Formula & Case & Theory & Wiberg index of the scissile Mo–N bond to the leaving group & IAO partial charge of the central Mo [e] & Partial charge on the leaving nitrogen from intrinsic atomic orbital analysis [e] \\
\hline
second transition state in the aqueous cleavage of the Mo-N bond of MoO2(OH)-NHMoO2OH (a cluster model of the oxidised surface of a nitride of Mo) by HF with H3O⁺ & 3 further explicit waters, etchant at 1 mol/L, its parts already together, a path on which the metal first binds the new group; at this point: Mo-N breaks & ωB97M-V/SMD//B3LYP-D4 & 0.08 & 1.94 & -0.89 \\